low quartz (SiO2), B-on-Si substitution complexed with interstitial H, net spin 1 μB at charge +1 and 0 μB at charge 0
functional: hybrid DFT (HSE06)
remark: one vibration describes it poorly; from an extrapolated curve; such values missed their lab check
Huang–Rhys factor on the q = +1 potential energy surface, starting from the q = 0 structure: 25

amorphous In-Ga-Zn-O (In:Ga:Zn = 2:1:1), Zn atom (bonded to 4 O; 2.85 Å from the defect) at interstitial H (charge +1; as a hydroxyl; nearest metals Ga at 2.5 Å, Zn at 2.6 Å, In at 2.7 Å, Zn at 2.8 Å and In at 3.0 Å)
functional: HSE06 on r2SCAN geometries
remark: such values missed their lab check; a learned potential made the glass; includes a lasting rearrangement of the glass
⁶⁷Zn C_Q: -39.2 MHz

dangling bond on a Si atom back-bonded to three Si, near the interface between SiO2 and Si-strained Si0.75Ge0.25(001), 0.8 Å into the Si0.75Ge0.25 from interface 2, total charge 0, reaction: Si• + NH3 → Si-NH2 + H
functional: HISS
remark: one path at one site in one model; the bonds that change differ from those named; the released atom ends up bonded, not free; the products have a lower arrangement; not checked against measurements
activation energy for the reverse reaction, E_a,r: 0.92 eV
reaction energy: 0.95 eV

W(CH3)6_ads on tungsten (110)
functional: rev-vdW-DF2
minimum adsorbate–surface H–W distance: 2.09 angstrom
r_max(W–C), adsorbate-internal bonds: 2.20 angstrom